Simulation summary

Compound	Symmetry	System	Method	Remark	Ionization potential [eV]
Ti2Pd2GaBi(110)	I-42d	film thickness 4.3 Å	r2SCAN+D3(BJ)	-	4.24
Ca2AsI	R-3m	(11-20) surface, 10.8 Å film	HSE06	-	4.18
ordered Sn0.5Ge0.5Se2	P21/m	nanosheet, 2 layers thick	BEEF-vdW	-	6.04
CsTiO6I(11-20)	P312	film thickness 7.8 Å	HSE06	-	8.52
LiCrBr4	-	neutral Cr vacancy in a sheet, 36-atom cell	HSE06	-	7.49
CdHgTe2	I-42d	(110) surface, 11.5 Å film	r2SCAN	-	5.28
Mg2SeI2	-	S substituting for Se in a sheet, 1 in 7	vdW-DF2	-	6.42
LaInOSe2(100)	P4/nmm	film thickness 8.2 Å	PBEsol	-	4.61
MoSSe	-	P incorporated on the S sublattice in a sheet, 1 out of 12	HSE06	doubtful	6.34
LiSb3O4Cl2	Amm2	(110) surface, 7.5 Å film	TM	-	6.12
Sc2Te3 (scandium(III) telluride)	C2/m	(010) face, film thickness 12.2 Å	HSE06	-	5.35
Cs2OsO2Cl4(100)	I4/mmm	film thickness 3.6 Å	r2SCAN	-	5.98